First-principles data

Calculations on AsSbSe3 (Pnma) with r²SCAN+D4 yield a formation energy of -0.2 eV per atom.